First-principles data

With DD-PBE0 on HSE06 geometries, we obtain for a Cr interstitial (Cr_i) in Ge (at the measured lattice, charge +1, spin 5/2, about Td symmetry, nucleus: Ge with 4 Ge at 2.45 Å, 6.19 Å from the atom with the most spin, mean of 12 alike) (remark: the isotropic part lacks core polarization) an isotropic hyperfine coupling A_iso of the ⁷³Ge nucleus of -0.64 MHz and an anisotropic ⁷³Ge hyperfine coupling constant b (A∥ = a + 2b) of -0.03 MHz.
With hybrid DFT (HSE06), we obtain for a complex of a F interstitial and a substitutional B impurity at the Si site (F_i–B_Si) in zinc-blende Si0.5Ge0.5 (an ordered alloy, charge -1, spin 1/2, about C3v symmetry, nucleus: Ge with 4 Si at 2.39 to 2.40 Å, 3.32 Å from the atom with the most spin, mean of 3 alike) (remark: this charge is never the stable one; probably depends on the cell's size; the isotropic part lacks core polarization) an isotropic hyperfine coupling A_iso of the ⁷³Ge nucleus of -17.2 MHz and an anisotropic ⁷³Ge hyperfine coupling constant b (A∥ = a + 2b) of 0.34 MHz.
With r2SCAN on HSE06 geometries, we obtain for a complex of a vacancy on the Ge sublattice and a substitutional Hf impurity at the Ge site (V_Ge–Hf_Ge) in α-quartz GeO2 (P3121) (charge -1, spin 1/2, about C1 symmetry, nucleus: Ge with 4 O at 1.73 to 1.85 Å, 2.73 Å from the atom with the most spin) (remark: the isotropic part lacks core polarization) an isotropic hyperfine coupling A_iso of the ⁷³Ge nucleus of 13.2 MHz and an anisotropic ⁷³Ge hyperfine coupling constant b (A∥ = a + 2b) of 0.33 MHz.